First-principles data

[rev-vdW-DF2] the reaction Co(iPr-amd)2* + O* → Co(CH3CH(CH2)NC(CH3)NCH(CH3)CH3)(iPr-amd)* + OH* on Co(0001), iPr-amd: N,N'-diisopropylacetamidinate: net Bader charge on the adsorbate in the transition state = -1.39 e